{"formula": "a-SiO2 with an OH site density of 4.1 sites/nm²", "case": "tetrakis(dimethylamido)hafnium adsorbed on a full inhibitor layer of dichlorodimethylsilane (bound by SiMe2Cl2 + H* → SiC2H6Cl* + HCl; 2.8 per nm²), less one molecule per cell,, 1.45 nm² supercell, gas pressure 10 Pa", "xc": "transition-state theory on HSE06-D3(BJ)//r²SCAN+rVV10", "remark": "not checked against measurements; one patch of a glass that a learned potential made; the slab has a lower form; with estimated vibrations", "log10 of the equilibrium fractional coverage by the intact molecule, ignoring reactions (250 °C)": -7.3}